Calculated properties

formula  space group  system  functional  remark  result
CoCuAl  F-43m, cubic  indium dopant on an aluminum site, site fraction 1/8  DFT (PBEsol)  doubtful  substitution energy 0.76 eV
NiCuAl2  P4/mmm  (110) surface, 6.2 Å film  DFT-LDA  -  density of states within about 0.2 eV of the Fermi level 0.398 states/eV per atom
YCoO3  R-3c  (11-20) surface, 10.7 Å film  DFT-LDA  doubtful: it includes the strain energy of another functional's geometry  surface energy 1.78 J/m2
ordered In0.5Ga0.5N(0 1 0) slab  Cm, monoclinic  d_slab = 6.7 Å  r²SCAN+D3(BJ)-ATM  -  electron affinity 4.48 eV